- interface between TiAl (101) and CaO (001): r2SCAN+rVV10 spacing 2.43 Å
- interface between V (110) and SrHfO$_3$ (001): r2SCAN+rVV10 spacing 1.39 Å
- interface between TiAl (101) and WO$_3$ (010): r2SCAN+rVV10 spacing 0.82 Å
- Rh(111) on Li2O(110) (antifluorite structure): r2SCAN+rVV10 spacing 2.23 Å
- interface between Rh (111) and Pd$_2$Si (11$\bar{2}$1): r2SCAN+rVV10 spacing 1.79 Å
- interface between Cd (0001) and La$_2$SiO$_5$ (100): r2SCAN+rVV10 spacing 2.85 Å
- CoAl(110) on NaCl(001) (rock salt structure): r2SCAN+rVV10 spacing 2.62 Å
- interface between Au (111) and TiSi-terminated Ti$_5$Si$_3$ (10$\bar{1}$1): r2SCAN+rVV10 spacing 1.26 Å
- interface between Al (111) and Mo$_2$N (001): r2SCAN+rVV10 spacing 1.87 Å
- Cu(001) on CaMoO4(112) (scheelite structure): r2SCAN+rVV10 spacing 1.44 Å
- interface between Al (111) and YF$_3$ (010): r2SCAN+rVV10 spacing 2.12 Å
- interface between TiN (001) and Sr-terminated SrHfO$_3$ (010): r2SCAN+rVV10 spacing 2.32 Å
- Sb(0001) on Y2Si2O7(111) (thortveitite structure): r2SCAN+rVV10 spacing 2.50 Å
- Pb(111) on GaN(11−20) (wurtzite structure): r2SCAN+rVV10 spacing 2.30 Å
- In(101) on TaN(110) (rock salt structure): r2SCAN+rVV10 spacing 2.21 Å
- Ni(001) on Y2Si2O7(110) (thortveitite structure): r2SCAN+rVV10 spacing 1.93 Å
- interface between Ni (111) and Ti-terminated CaTiO$_3$ (010): r2SCAN+rVV10 spacing 1.61 Å
- interface between Cu$_3$Au (111) and GaN (10$\bar{1}$0): r2SCAN+rVV10 spacing 2.11 Å
- interface between Pt (001) and corundum-structured Ga$_2$O$_3$ (01$\bar{1}$2): r2SCAN+rVV10 spacing 1.93 Å
- Cu3Au(111) on HfO2(210) (polar orthorhombic hafnia structure): r2SCAN+rVV10 spacing 1.99 Å
- interface between Pd (001) and V-terminated V$_2$AlC (0001): r2SCAN+rVV10 spacing 2.05 Å
- NiAl(110) on AlF3(10−10) (rhombohedral trifluoride structure): r2SCAN+rVV10 spacing 2.49 Å
- interface between Mg (0001) and 4H-structured SiC (10$\bar{1}$0): r2SCAN+rVV10 spacing 1.49 Å
- CoAl(110) on HfO2(100) (polar orthorhombic hafnia structure): r2SCAN+rVV10 spacing 1.46 Å
- TiN(001) on C(001) (diamond structure): r2SCAN+rVV10 spacing 2.10 Å
- interface between Sn (100) and ZnF$_2$ (110): r2SCAN+rVV10 spacing 2.28 Å
- Ag(001) on ReO3(110) (rhenium trioxide structure): r2SCAN+rVV10 spacing 1.76 Å
- interface between Ni (001) and polar orthorhombic hafnia-structured HfO$_2$ (110): r2SCAN+rVV10 spacing 1.99 Å
- interface between Cu$_3$Au (111) and ZrO2-terminated BaZrO$_3$ (001): r2SCAN+rVV10 spacing 2.26 Å
- interface between Ir (001) and Hf-terminated SrHfO$_3$ (010): r2SCAN+rVV10 spacing 2.06 Å
- In(101) on AlN(11−20) (wurtzite structure): r2SCAN+rVV10 spacing 2.38 Å
- interface between Re (0001) and corundum-structured Al$_2$O$_3$ (0001): r2SCAN+rVV10 spacing 2.38 Å